[PBEsol on r2SCAN geometries] hydroxylated monoclinic HfO2(-111), with 2.3 terminal OH and 2.3 bridging OH per nm², after 4.6 exchanges per nm² of OH for Cl, one impact of a neutral 25 eV Ar atom, incident along the normal, on a line that passes 0.71 Å from Cl 1.5 Å above the top and 0.86 Å from Hf 0.8 Å below the top, slab at 0 K (remark: not checked against measurements; an atom too slow to escape was removed all the same; one trajectory, not a mean): lasting energy change (of the relaxed slab and whatever left it, at rest, over the untouched slab and the free projectile) = 5.27 eV